When CaMg₂N₂ (space group P3̄m1) (-0.75% uniaxial strain along [0001]) is calculated with CHGNet 0.3.0 (machine-learned potential), the energy relative to the unstrained cell is 0.253 meV/atom and the uniaxial stress, positive in tension is -0.792 GPa.

When La₂YO₃ (space group P3̄m1) (+2.4% biaxial strain in the (0001) plane) is calculated with MACE-MPA-0 (machine-learned potential), the energy relative to the unstrained cell is 12.43 meV/atom and the mean in-plane stress, positive in tension is 5.126 GPa.

When delafossite CuGaO₂ (+1% biaxial strain in the (10-10) plane) is calculated with PET-OMat-S+D3(BJ) (machine-learned potential), the energy relative to the unstrained cell is 2.536 meV/atom and the mean in-plane stress, positive in tension is 3.596 GPa.

We ran GFN1-xTB (tight binding) on In2Al3As3P2 (space group R3m) (+0.5% biaxial strain in the (0001) plane) and found that its energy relative to the unstrained cell is 0.395 meV/atom and its mean in-plane stress, positive in tension is 0.598 GPa.

We ran AM05 on CuZn₂GaTe₄ (space group I4̄2m) (-1.6% biaxial strain in the (100) plane) and found that its energy relative to the unstrained cell is 3.257 meV/atom and its mean in-plane stress, positive in tension is -1.188 GPa.

We ran rev-vdW-DF2 on 3R-InSe (+1.5% uniaxial strain along [1-100]) and found that its energy relative to the unstrained cell is 1.003 meV/atom and its uniaxial stress, positive in tension is 0.766 GPa.

When KSrRhF₆ (space group P312) (+1% biaxial strain in the (11-20) plane) is calculated with PBEsol, the energy relative to the unstrained cell is 0.595 meV/atom and the mean in-plane stress, positive in tension is 0.581 GPa.

We ran PET-MAD-S 1.6+D3(BJ) (machine-learned potential) on Rb₂ZrCl₆ (space group R3̄) (+1.2% biaxial strain in the (11-20) plane) and found that its energy relative to the unstrained cell is 0.513 meV/atom and its mean in-plane stress, positive in tension is 0.276 GPa.

We ran r2SCAN on YN (space group P63/mmc) (+3% shear strain between [1-100] and [11-20]) and found that its energy relative to the unstrained cell is 1.030 meV/atom and its shear stress is 0.641 GPa.

When ordered In₀.₂₅Al₀.₇₅N (space group P3m1) (+2% uniaxial strain along [0001]) is calculated with r2SCAN, the energy relative to the unstrained cell is 4.720 meV/atom and the uniaxial stress, positive in tension is 6.702 GPa.

We ran GFN1-xTB (tight binding) on GeSn2 (space group P3m1) (+4.5% uniaxial strain along [0001]) and found that its energy relative to the unstrained cell is 11.11 meV/atom and its uniaxial stress, positive in tension is 2.866 GPa.

We ran PET-OMat-S (machine-learned potential) on Zr3TaC2N2 (space group R-3m) (+3% biaxial strain in the (0001) plane, other dimensions held) and found that its energy relative to the unstrained cell is 36.78 meV/atom and its mean in-plane stress, positive in tension is 15.19 GPa.